{"formula": "GeSn2N4", "sg": "P21/m", "case": "+3% uniaxial strain along [001], other dimensions held", "xc": "PET-OMat-S (machine-learned potential)", "E(ε) − E(0) [meV per atom]": 8.348, "stress along the uniaxial loading direction (positive for tension) [GPa]": 5.697}
{"formula": "SrCuMnAs2", "sg": "I-4m2", "xc": "LAK", "DOS within ~0.2 eV of E_F [states/eV per atom]": 0.229, "spin polarisation near the Fermi level [%]": 99.17, "largest atomic spin magnetic moment [μ_B]": 3.947}
{"formula": "Hf3Si3N8", "sg": "R3", "case": "on the lattice of Ge3Si3N8", "xc": "GGA-PBEsol", "computed min. direct gap [eV]": 2.004}
{"formula": "Ga6P4SbAs", "sg": "Cm", "xc": "PBEsol+D3(BJ)", "electron effective mass [m0]": 0.09}